Ir6LaSi4 (No. 187) was studied in r²SCAN, where its permittivity at 633 nm (ε1) equals 13 and its permittivity at 633 nm (ε2) equals 18.
Within r²SCAN, Y3As2S (Immm) is found to have a permittivity at 633 nm (ε1) of 7.2 and a permittivity at 633 nm (ε2) of 3.0.
Within r²SCAN, AlAuZr (No. 189) is found to have a permittivity at 633 nm (ε1) of 6.3 and a permittivity at 633 nm (ε2) of 23.
Au5IrSc6 (No. 65) was studied in r²SCAN, where its permittivity at 633 nm (ε1) equals -3.9 and its permittivity at 633 nm (ε2) equals 6.5.
Within r²SCAN, RuScSb2 (No. 129) is found to have a permittivity at 633 nm (ε1) of -2.6 and a permittivity at 633 nm (ε2) of 19.
Within r²SCAN, ordered ScIn0.2Al0.8 (No. 123) is found to have a permittivity at 633 nm (ε1) of -2.9 and a permittivity at 633 nm (ε2) of 28.
Al2SiO (I-42d) was studied in r²SCAN, where its permittivity at 633 nm (ε1) equals 16 and its permittivity at 633 nm (ε2) equals 17.
IrFe4Nb (No. 216) was studied in r²SCAN, where its permittivity at 633 nm (ε1) equals 2.3 and its permittivity at 633 nm (ε2) equals 34.